Simulation summary

formula; space group; case; functional; remark; maximum zone-center phonon frequency (no LO-TO splitting) [cm⁻¹]
TaNi7; Fm-3m, no. 225; -; SevenNet-0 (machine-learned potential); without LO-TO splitting; 263
Mg2FeCu3; R-3m, no. 166; -; PET-OMat-S (machine-learned potential); "not the ground state; without LO-TO splitting"; 310
UIr3B2; P6/mmm, no. 191; +0.5% uniaxial deformation along [0001]; r²SCAN; "doubtful; without LO-TO splitting"; 618
ScZr2As; Cmcm, no. 63; -; PBEsol; without LO-TO splitting; 245
Sc4LaZn; Pmma, no. 51; -; PET-OMAD-S (machine-learned potential); without LO-TO splitting; 242
RhCo2Ir9; P4/mmm, no. 123; -; MACE-MPA-0 (machine-learned potential); without LO-TO splitting; 200
In4AlP3Sb2; Imm2; -; MACE-MPA-0 (machine-learned potential); without LO-TO splitting; 345
NaMgScI6; P312; -; SevenNet-l3i5+D3(BJ) (machine-learned potential); without LO-TO splitting; 225
Nb4InAlC2; P-6m2, no. 187; -; PET-OMat-S (machine-learned potential); without LO-TO splitting; 632
C22H4F8O2; P-1, no. 2; pressure: 4 GPa; rVV10; without LO-TO splitting; 3221
Ag2Ge3; P6_3/mmc, no. 194; -; PET-OMAD-S (machine-learned potential); without LO-TO splitting; 194
Ge2Sn2S3Se; R-3m, no. 166; -; PET-OMAD-S (machine-learned potential); without LO-TO splitting; 234